DFT results

MACE-MPA-0 (machine-learned potential) predicts that Ti2Ga [P6_3/mmc] (under biaxial strain of -3% in the (0001) plane) has an elastic strain energy of 32.53 meV/atom and an average in-plane stress (tensile positive) of -11.31 GPa.